Simulation summary

In-Ga-O in the amorphous phase (In:Ga at. ratio 1:5), O atom (bonded to 1 In and 2 Ga; 2.99 Å from the defect) at an O vacancy (charge 0; the missing O was bonded to 1 In and 2 Ga; nearest metals Ga at 1.3 Å, Ga at 1.8 Å, In at 2.4 Å, Ga at 3.3 Å and Ga at 3.6 Å)
functional: r2SCAN meta-GGA
remark: such values missed their lab check; a learned potential made the glass
¹⁷O QCC (C_Q): 3.54 MHz
quadrupolar asymmetry: 0.71

amorphous phase of In-Ga-Zn-O with 2:1:3 cation stoichiometry, O atom (bonded to 2 In and 2 Zn; 3.22 Å from the defect) at an O vacancy holding one H (charge -1; as H on metal; the missing O was bonded to 1 Ga and 3 Zn; nearest metals Ga at 1.8 Å, Zn at 1.9 Å, Zn at 2.5 Å, Zn at 2.9 Å and Zn at 3.3 Å)
functional: LAK on r2SCAN geometries
remark: such values missed their lab check; a learned potential made the glass; it may ionize in a larger cell; metals trap two of the electrons, and in HSE06 such forms are almost never as stable as charge +1
¹⁷O QCC (C_Q): 2.55 MHz

Ga-Zn-O in the amorphous phase (Ga:Zn at. ratio 2:1), O atom (bonded to 3 Ga; 2.97 Å from the defect) at an O vacancy (charge +2; the missing O was bonded to 2 Ga and 1 Zn; nearest metals Ga at 1.8 Å, Zn at 2.3 Å, Ga at 2.4 Å, Ga at 3.1 Å and Ga at 3.1 Å)
functional: r2SCAN meta-GGA
remark: such values missed their lab check; a learned potential made the glass
¹⁷O QCC (C_Q): 5.63 MHz
quadrupolar asymmetry: 0.08

amorphous In-Ga oxide (In:Ga = 1:2), O atom (bonded to 1 In and 2 Ga; 3.17 Å from the defect) at interstitial H (charge +1; as a hydroxyl; nearest metals Ga at 2.4 Å, Ga at 2.5 Å, In at 3.0 Å, Ga at 3.2 Å and Ga at 3.3 Å)
functional: HSE06 on r2SCAN geometries
remark: such values missed their lab check; a learned potential made the glass; includes a lasting rearrangement of the glass
¹⁷O QCC (C_Q): 5.59 MHz

Ga-Zn-O in the amorphous phase (Ga:Zn at. ratio 1:1), O atom (bonded to 1 Ga and 2 Zn at 1.82 to 2.01 Å), quenched sample no. 6, free of defects
functional: LAK on r2SCAN geometries
remark: such values missed their lab check; a learned potential made the glass
¹⁷O QCC (C_Q): 3.22 MHz

amorphous phase of In-Ga-Zn-O with 2:3:1 cation stoichiometry, O atom (bonded to 2 Ga and 1 Zn at 1.84 to 1.99 Å), quenched sample no. 7, free of defects
functional: LAK on r2SCAN geometries
remark: such values missed their lab check; a learned potential made the glass
¹⁷O QCC (C_Q): 3.76 MHz

amorphous phase of In-Ga-Zn-O with 2:1:2 cation stoichiometry, O atom (bonded to 1 In and 3 Zn; 3.74 Å from the defect) at an O vacancy (charge +2; the missing O was bonded to 1 In, 1 Ga and 1 Zn; nearest metals Ga at 1.9 Å, Zn at 2.0 Å, In at 2.6 Å, Ga at 3.3 Å and Ga at 3.3 Å)
functional: r2SCAN meta-GGA
remark: such values missed their lab check; a learned potential made the glass; includes a lasting rearrangement of the glass
¹⁷O QCC (C_Q): 2.08 MHz
quadrupolar asymmetry: 0.62

amorphous InGaZnO4, O atom (bonded to 1 In, 1 Ga and 2 Zn; 3.38 Å from the defect) at an O vacancy with one H 2.4 Å away (charge -1; as H on metal; the missing O was bonded to 3 In and 1 Ga; the metals nearest to the vacant site are Ga at 1.4 Å, In at 1.9 Å, In at 2.1 Å, In at 2.5 Å and Ga at 3.4 Å)
functional: HSE06 on r2SCAN geometries
remark: such values missed their lab check; a learned potential made the glass; it may ionize in a larger cell; metals trap two of the electrons, and in HSE06 such forms are almost never as stable as charge +1
¹⁷O QCC (C_Q): 2.90 MHz